Calculated properties

Calculations on TlAl2CP (P4mm) with DFT-LDA yield a volume of 18.8 Å³/atom.

Calculations on Fe2PtPd (P4/mmm) with SevenNet-0 (machine-learned potential) yield a volume of 13.9 Å³/atom.